Calculated properties

Q: What does HSE06 give for PbSn2S2Se [Cmc2_1, #36]?
A: The theoretical band-gap energy is 1.13 eV.

Task: estimate the PBEsol result for GdLuCu2Si2 [P-3m1, #164] (1/1 superlattice).
Answer: theoretical band-gap energy 0.00 eV